Formula & System & Theory & Remark & Result \\
\hline
SiO$_{2}$/Si(111) interface & Si atom (bonded to 4 O at 1.60 to 1.63 Å; 6.0 Å into the amorphous SiO2 from the interface) in a stack & PBEsol ΔSCF on HSE06 geometries & atoms' shifts narrowly missed their lab check; one small model of the interface; the frozen core made Si's shifts 12% too large in test molecules; includes this model's interface dipole & Si 2p BE shift (reference: mean Si⁰ peak position inside the Si layer) 3.42 eV; initial-state Si 2p core-level shift with respect to the average line position in the Si interior 1.07 eV; Si 2p final-state shift vs. the mean BE inside the Si layer 2.35 eV \\
SiO$_{2}$ on 4H-SiC(0001) and (000-1) (model 3) & Si atom (bonded to 1 F at 1.60 Å and 3 C at 1.87 to 1.89 Å; bonded to the added F; 0.7 Å into the 4H-SiC from the interface at the Si face (0001) of 4H-SiC) at a Si dangling bond (backed by three C) with added F (charge 0; 0.1 Å into the amorphous SiO2 from the interface at the Si face (0001) of 4H-SiC) in a stack & PBEsol ΔSCF on HSE06 geometries & atoms' shifts narrowly missed their lab check; one small model of the interface; the frozen core made Si's shifts 12% too large in test molecules & XPS binding-energy shift of Si 2p from the same atom's defect-free value 0.80 eV; initial-state part of the defect-induced Si 2p BE shift (same atom, with vs. without the defect) 0.66 eV; core-hole screening contribution to the Si 2p shift with respect to the same atom in the absence of the defect 0.14 eV \\